First-principles data

| Crystal | Method | E_singlet − E_triplet [eV] |
|---|---|---|
| NV⁻ colour centre with one cap and one back Ge atom in diamond strained by (+2, +1.2, +2)% | r2SCAN with broken-symmetry determinants | 0.076 |
| OV⁰ defect with side-site Ge in cubic SiC (6.4% C-13, 0.5% Si-29) strained by (−1%, −1%, 0%) | r2SCAN with broken-symmetry determinants | 0.20 |
| OV⁰ in 3C-SiC with cap Ge+Ge+Ge at (+1, +1, +1.2)% strain | r2SCAN with broken-symmetry determinants | 0.20 |